Simulation summary

When a neutral H interstitial in BaPtBiO6 (P312) (27-atom cell, from the pure elements) is calculated with DFT (r2SCAN), the energy of formation is -1.8 eV.